{"formula": "Ag1 Sb1 Se1", "sg": "P21/c", "xc": "r²SCAN", "net spin moment [μB per atom]": 0.0}
{"formula": "C30H10O2N10S12", "sg": "P-1", "xc": "HSE06+D3", "theoretical energy band gap [eV]": 0.7}